First-principles data

| Compound | Case | Functional | Remark | ¹⁷O C_Q [MHz] |
|---|---|---|---|---|
| InGaZnO4 in the amorphous phase | O atom (bonded to 2 In and 1 Ga; 3.67 Å from the defect) at an O vacancy (charge 0; the missing O was bonded to 2 In and 1 Zn; nearest metals In at 1.7 Å, In at 2.0 Å, Zn at 2.6 Å, Ga at 3.4 Å and Ga at 3.7 Å) | HSE06 on r²SCAN geometries | such values missed their lab check; a learned potential made the glass | 6.14 |